DFT results

Compound & System & Theory & Remark & Isotropic Ge-73 hyperfine coupling of the atom with the most spin (charge state -3) [MHz] \\
\hline
a Ge vacancy near the interface of Al2O3 on Ge(001) & 0.6 Å into the Ge from interface 1, the upper (001) face of Ge against Al2O3, at a site bonded to 2 Ge + 2 O & hybrid DFT (HSE06) & one site in one model; the defect moves or rebonds away from this site; its rebonding leaves an atom further out short of a bond; this method missed its lab check & 5.3 \\